First-principles data

Calculations on TS1 for Al–Sb cleavage by H₃PO₄ in the AlSb cluster model Al(OH)₂(H₂O)-SbH₂ in aqueous solution (3 further explicit waters, etchant at 1 mol/L, a path on which the metal first binds the new group; at this point: Al-O forms) with B3LYP-D4/C-PCM yield an Al(central)–Sb(leaving) bond length of 2.645 Å, a magnitude of the imaginary vibrational frequency of 125 cm⁻¹, a length of the forming Al–O bond of 2.617 Å and a bond angle between the attacking and departing groups of 84 deg.